DFT results

formula	method	remark	result
crystalline Nb3HfC4 on a-ZrO2, with 7 O/nm² at the interface	r2SCAN	a learned potential made the glass	vacuum work function of the electrode cleaved from the insulator 5.467 eV
crystalline Ni3Pt on a-ZrO2, with 4.5 O/nm² at the interface	r2SCAN	a learned potential made the glass	vacuum work function of the electrode cleaved from the insulator 6.046 eV; work of separation W_sep without relaxation 2.306 J/m²
crystalline ScTiN2 on a-HfO2, with 7 O/nm² at the interface	r2SCAN	a learned potential made the glass	vacuum work function of the electrode cleaved from the insulator 5.329 eV
Cu3Ti on a-Al2O3	r2SCAN	a learned potential made the glass	vacuum work function of the electrode cleaved from the insulator 3.837 eV; work of separation W_sep without relaxation 1.979 J/m²